diffusive transport of magnesium along the Σ3[1-10](112) symmetric tilt GB in rhodium (fcc)
functional: RPBE
remark: the same calculation in r2SCAN missed its lab check
Em of the Mg–vacancy complex on Rh sites, ∥ [1-10]: 1.30 eV
Em of the Mg–vacancy complex on Rh sites, ∥ [11-1]: 1.40 eV
Em^[1-10] (Mg interstitial/interstitialcy): 0.62 eV
Em^[11-1] (Mg interstitial/interstitialcy): 0.62 eV

strontium- and germanium-codoped wurtzite GaN, with 4.17% and 4.17% of cation sites occupied, respectively, σ = 0, single SQS configuration, Ga44Sr2Ge2N48
functional: PBEsol
remark: not checked against measurements
ε11^S (static, ⊥ c): 10.54
ε∥(0) for E ∥ c at fixed strain: 11.70

NH3-promoted aqueous hydrolysis of the B–O bond in the borosilicate glass model cluster B(OH)F–OSi(OH)3, 3 additional explicit water molecules, 1 M etchant, associative mechanism
functional: ωB97M-V/SMD//B3LYP-D4
remark: this method missed its lab check
electronic energy of the product complex relative to the isolated reactants: -65.7 kJ/mol

zinc-blende SiGe, Ag substituting for Si, ordered-alloy cell, N↑ − N↓ equivalent to 1 μB with defect charge 0 and 2 μB with defect charge -1
functional: HISS
remark: the spin is unsure; other motions may carry the capture; such barriers missed their lab check, and real ones can be far lower
Marcus electron-capture barrier, q = 0: 0.80 eV

adsorbed CH3 on the silicon-terminated (111) surface of C54-phase TiSi2 already bearing 17.6 titanium adatoms per square nanometer, slab area 1.36 × 10⁻¹⁴ cm² per cell
functional: RPBE//rev-vdW-DF2
remark: the same calculation in rev-vdW-DF2 missed its lab check on clean surfaces; the program warned about an electronic state
ΔE_ads (negative for stable adsorption): -2.34 eV
E_ads − E_ads(clean surface), positive if weaker: -0.63 eV

amorphous Ga-Zn mixed oxide with a molar Ga-to-Zn ratio of 1:1, O atom (neighbours Zn at 1.86 Å (which has 5 O), Ga at 1.88 Å (5 O), Zn at 1.94 Å (5 O)), defect-free quenched configuration #8, spectral broadening 1 eV, measured ZnO peak used as the energy calibration standard
functional: LAK with a full core hole on r2SCAN geometries
remark: such values missed their lab check; a learned potential made the glass
O K-edge XANES onset energy at σ = 0.25 Mb: 532.07 eV
centroid energy of the O K-edge absorption spectrum between 528 and 548 eV: 538.81 eV
location of the 1st of 2 maxima in the O K-edge absorption cross-section: 534.9 eV
position of the 2nd of 2 oxygen K-edge absorption peaks: 546.5 eV

a-SiO2 at a surface coverage of 4.1 OH/nm², reaction (O)2Sn(NMe2)2* + H2O → (O)2Sn(NMe2)(OH)* + HNMe2 (co-reactant's ligand exchange; following O-H* + Sn(NMe2)4 → O-Sn(NMe2)3* + HNMe2 and then O-H* + O-Sn(NMe2)3* → (O)2Sn(NMe2)2* + HNMe2; the grafted Sn is bonded to two O of the surface), simulation box cross-sectional area: 1.45 nm2
functional: HSE06-D3(BJ)//r2SCAN+rVV10 with a ωB97M-V cluster correction
remark: r2SCAN+rVV10 missed its lab check on barriers; one patch of a glass that a learned potential made
barrier height ΔE‡ referenced to the adsorbed reactant state: 0.57 eV
ΔE‡ relative to separated reactants: -0.16 eV
reverse energy barrier from the product state before desorption: 1.37 eV
overall activation energy (maximum energy increase from any state to any later state, including desorption): 1.49 eV

single W adatom on Mo(110) with 0.25 ML Zn substituted into the top layer
functional: r2SCAN+rVV10
remark: this method missed its lab check on metal adatoms; the added element's arrangement is assumed
adsorption energy relative to the free atom (negative = bound): -6.374 eV

one Pd-for-Al substitution 4.7 Å deep in θ-CuAl2(001) with Al termination
functional: r2SCAN+rVV10 on rescaled rev-vdW-DF2 geometries
remark: the same calculation in rev-vdW-DF2 missed its lab check on pure metals
formation energy of substitutional Pd on the Al site (referenced to the elemental solids): -0.81 eV

reaction N2* → 2 N* on Si-terminated NbSi2(10-12) precovered with 5.9 N per nm², slab area 1.53 × 10⁻¹⁴ cm² per cell
functional: harmonic transition-state theory on r2SCAN+rVV10//rev-vdW-DF2
remark: the same calculation in rev-vdW-DF2 missed its lab check on clean surfaces' barriers; the surface itself rearranges; the layer rearranges into a lower form than its reference; counts from the reactant's rearranged layer
log10 kf(200 °C) in s⁻¹: 4.0
log10 kf(300 °C) in s⁻¹: 5.6
log10 kf(400 °C) in s⁻¹: 6.7
lg(k_rev/s⁻¹) at 300 °C, site-normalised, unit coverages: -4.7

hydroxylated α-Al2O3(0001) (15.3 bridging OH/nm²), band of the rock of CH3 bonded to Si (mixed with the bend of OH bonded to two Al; the 2nd highest in wavenumber of 3 such; 2 modes per cell) at the reacting site after the step O-H* + O-SiMe2(NMe2)* → (O)2SiMe2* + HNMe2 (earlier: SiMe2(NMe2)2 binds at O-H and loses NMe2 as HNMe2), computational cell 1.4 nm² in area
functional: PBEsol
remark: not checked against measurements; the product may have lower forms; rough, from few k-points
integrated IR absorption intensity per cell, summed over both in-plane polarisations: 410 km/mol

acidic Si–O hydrolysis (cluster: Si(OH)3-OSi(OSiH3)3, model for: SiO2, etchant: aq. H3O⁺), 3 additional explicit water molecules, 1 M etchant, associative mechanism
functional: ωB97M-V/SMD//B3LYP-D4
remark: this method missed its lab check; probably too high, as the hydronium must stay beside the bond
ΔG‡ at 25 °C (maximum rise in G from the reactants or any prior minimum): 86.2 kJ/mol
log₁₀(k_TST/s⁻¹) per bond (25 °C, [etchant] = 1 M): -2.3
Eyring log(k2/M⁻¹ s⁻¹) per bond at 25 °C and infinite dilution: -2.3

bare CoSi2(111), ending in a Si-Co-Si trilayer, P atom (bonded to 3 Cl, and to Co of the surface) of intact adsorbed PCl3, coverage 0.91 per nm²
functional: r2SCAN on r2SCAN+rVV10 geometries
remark: at best metastable, as a reacted form is lower
atoms-in-molecules (AIM) charge on P in the ground state: 1.51 e
Bader charge of P with the core hole (hole charge included): 0.56 e
screening electrons gained by the adsorbate with the core hole (Bader count, which overstates charge transfer): 1.02

2H-MoS2:P (P63/mmc, [P] = 5.8×10²⁰ cm⁻³, 1.56% of S sites), bulk layered material, ordered neutral dopants, lattice constants fixed at pristine r2SCAN+rVV10 values, SOC neglected
functional: TASK on r2SCAN+rVV10 geometries
remark: not checked against measurements
band velocity at EF normalised to the undoped value after correction for band folding by the dopant array: 0.94
unfolded-band spectral weight at kF: 79 %
P contribution to the band at the Fermi level: 5.9 %
host band weight on the substitution site before doping (at the Fermi surface): 0.5 %

bare monoclinic-phase HfO2 (001) substrate, surface Hf atom (bonded to 6 O; 0.8 Å below the adsorbate-free surface's top heavy atom) beside intact adsorbed C2H4, areal coverage of 0.95 per square nanometer
functional: r2SCAN ΔSCF on r2SCAN+rVV10 geometries
remark: its lab check passed, but had no case like this; the surface is metastable, as it has a lower form; a bond of the surface opens; less sure for a transition metal in a compound
hafnium 4f7/2 core-electron binding energy shift (ΔCEBE) from the same level in the substrate: 0.05 eV
Hf 4f7/2 XPS shift due to initial-state effects, measured from the substrate's own peak: -0.10 eV
final-state (screening) contribution to the Hf 4f7/2 binding energy shift from the substrate line: 0.15 eV

Pd(111) without adsorbates, recoil ejection of Pd from the surface, topmost Pd, 9-fold coordinated to Pd atoms of the surface, recoiling along the outward normal with an initial 5.729 eV, lateral cell area 0.79 nm², 0 K, single MD trajectory
functional: r2SCAN molecular dynamics
peak magnitude of the restoring force acting on the Pd recoil: 1.95 eV/Å
upward shift of the palladium atom where the force is largest: 1.95 Å
polar emission angle as the Pd comes clear of the surface: 0 deg
E_kin,∥(Pd) on clearing the surface: 0.00 eV
substrate kinetic energy as the palladium atom escapes from the surface: 0.18 eV
largest displacement of any substrate atom when the palladium atom breaks free of the surface: 0.16 Å

an O vacancy with added 2 H near the interface of amorphous Al2O3 on amorphous SiO2, 5.2 Å into the amorphous Al2O3 from interface 1
functional: HSE06
remark: one site in one model; includes a wider rearrangement of the stack; this method missed its lab check
defect level (+2/0) above EV of a-Al2O3: 4.30 eV

polar o-Hf0.5Zr0.5O2 co-doped with cation-site Al (6.25%) and anion-site F (3.12%), σ = 0, single SQS configuration, Hf15Zr15Al2O62F2
functional: HSE06
remark: not checked against measurements
a-axis lattice constant: 5.274 Å
b lattice parameter: 5.021 Å
cell parameter c: 5.066 Å

anatase (titanium(IV) oxide), pair made of a H interstitial and Al substituting for Ti, charge +1, spin 1/2, about Cs symmetry, nucleus: O with 3 Ti at 1.92 to 1.99 Å, 2.73 Å from the atom with the most spin, mean of 2 alike
functional: HSE06
remark: a lower, rearranged state exists
isotropic hyperfine parameter a for ¹⁷O: -8.10 MHz
electron–nuclear dipolar coupling constant T for ¹⁷O (A∥ = A_iso + 2T): -6.05 MHz
e²qQ/h for ¹⁷O: -1.18 MHz
EFG asymmetry parameter η: 0.73
Voronoi atomic spin population ρ: 0.034 electrons
net s-electron spin within the atom's projector augmented-wave sphere: 0.001 electrons

tetragonal (P42/nmc) Hf0.5Zr0.5O2 with Tm on 6.25% of the cation sites and compensating vacancies on 1.56% of the O sites, stress-free, one quasi-random Hf15Zr15Tm2O63 cell
functional: LDA
remark: not checked against measurements
smallest of the three pseudocubic lattice parameters: 5.029 Å
intermediate pseudocubic lattice parameter: 5.038 Å
max(apc, bpc, cpc): 5.087 Å

the reaction SiH2Cl2* → SiHCl2* + H* on Si-terminated PtSi(011) (axes b < a < c) precovered with 15.8 Si per nm², 1.58 nm² cell
functional: harmonic transition-state theory on RPBE//rev-vdW-DF2
remark: the search may have missed a lower arrangement of the layer
log10 of the reaction probability per gas-surface collision at 300 °C: -12.1

non-crystalline Ga2O3, O atom (bonded to 3 Ga at 1.86 to 1.92 Å), melt-quench model no. 5, without defects
functional: r2SCAN with semicore states
remark: such values missed their lab check; a learned potential made the glass
electric quadrupole coupling constant C_Q of the O-17 nucleus: 5.61 MHz

freestanding Hf0.5Zr0.5O2 membrane with (011) faces and 8 cation layers, derived from the polar oIII polymorph (Pca2_1), c as the polar axis, Hf and Zr alternating plane by plane, 37 Å² slab cell with 2 × (F replacing O on its negative face plus F⁻ added on its positive face)
functional: r2SCAN+rVV10
remark: not checked against measurements; it may have no barrier to the lower form; only metastable
average M–F_2c bond length on the negative polar face: 2.20 Å
average Bader charge of 2-fold cation-coordinated fluorine at the negatively polarized surface: -0.79 e
average M–F_3c bond length on the negative polar face: 2.33 Å
average Bader charge of 3-fold cation-coordinated fluorine at the negatively polarized surface: -0.81 e
average M–O_2c bond length on the negative polar face: 2.00 Å
average Bader charge of 2-fold cation-coordinated oxygen at the negatively polarized surface: -1.25 e

diamond(100)-(2×1), with one H on each dimer atom, after replacing 11.9 H per nm² by Br, periodic surface cell, 1.01 nm² in area
functional: rev-vdW-DF2//r2SCAN+rVV10
remark: a rebuilt layer, which a real surface needn't reach; r2SCAN+rVV10 missed its lab check on level shifts
change in the vacuum level from the unmodified surface, with potentials aligned deep in the slab: 1.94 eV